With hybrid DFT (HSE06), we obtain for SnGa2Be2O7 [Cmc21, No. 36] a theoretical E_gap of 4.13 eV.

Calculations on TiGaAcSrO6 [P21/m, No. 11] with PBE0 yield a theoretical E_gap of 5.71 eV.

Calculations on lithium beryllium silicate (Li2BeSiO4) [P21/c, No. 14] with hybrid DFT (HSE06) yield a theoretical E_gap of 7.74 eV.

Calculations on Ti3PbO7 [P21/m, No. 11] with hybrid DFT (HSE06) yield a theoretical E_gap of 4.57 eV.